Computed values

compound & space group & theory & result \\
\hline
La4As2PTe & P2/m, no. 10 & r2SCAN+rVV10 & 5d-projected electron count per La site in the occupied bands 2.0; 4f-projected electron count per La site in the occupied bands 0.2; normalized first moment of the occupied La 4f projected density of states about E_F -2.12 eV; 4s-projected electron count per As site in the occupied bands 1.5; normalized first moment of the occupied As 4s projected density of states about E_F -10.36 eV; 4p-projected electron count per As site in the occupied bands 3.8 \\
Y3MgZn8 & R3m, no. 160 & DFT-r2SCAN & mean atomic volume 18.3 Å3/atom \\
KCrAlH6 & P-6m2 & DFT-r2SCAN & net magnetic moment μ 0.00 μB per atom \\
AgMnF6 & P-1, no. 2 & r2SCAN+U & elastic tensor component C44 27.4 GPa; elastic tensor component C55 27.5 GPa; elastic tensor component C66 18.1 GPa; elastic tensor component C14 12.9 GPa; elastic tensor component C15 -6.8 GPa; elastic tensor component C16 1.0 GPa \\